DFT results

HSE06 gives tantalum at an interstitial site in fluorite CeO2 (remark: this charge state isn't settled) a distance from the Ta atom to its nearest neighbour, O (charge +5) of 1.90 Å, a distance from the Ta atom to its nearest neighbour, O (charge +3) of 2.18 Å and a distance from the Ta atom to its nearest neighbour, O (charge +1) of 2.22 Å.
HSE06 predicts that a tantalum dopant on a tellurium site in alpha-TeO2 [P41212, tetragonal] has a distance from the Ta atom to its nearest neighbour, O (charge +1) of 1.78 Å, a displacement of the Ta atom from the lattice site (charge +1) of 0.25 Å, a distance from the Ta atom to its nearest neighbour, O (charge -1) of 1.84 Å and a displacement of the Ta atom from the lattice site (charge -1) of 0.12 Å.
DD-RSH-CAM gives interstitial Ta in cubic Y2O3 [Ia-3] a distance from the Ta atom to its nearest neighbour, O (charge +5) of 1.97 Å, a distance from the Ta atom to its nearest neighbour, O (charge +3) of 2.11 Å, a distance from the Ta atom to its nearest neighbour, O (charge +2) of 2.20 Å, a distance from the Ta atom to its nearest neighbour, O (charge +1) of 2.24 Å, a distance from the Ta atom to its nearest neighbour, O (charge 0) of 2.28 Å and a distance from the Ta atom to its nearest neighbour, O (charge -1) of 2.32 Å.
r2SCAN predicts that tantalum at an interstitial site in ZrHfO4 [Cmmm, orthorhombic] has a distance from the Ta atom to its nearest neighbour, O (charge +5) of 1.93 Å, a distance from the Ta atom to its nearest neighbour, O (charge +3) of 2.02 Å, a distance from the Ta atom to its nearest neighbour, O (charge +2) of 2.11 Å, a distance from the Ta atom to its nearest neighbour, O (charge +1) of 2.16 Å, a distance from the Ta atom to its nearest neighbour, O (charge 0) of 2.18 Å and a distance from the Ta atom to its nearest neighbour, O (charge -1) of 2.18 Å.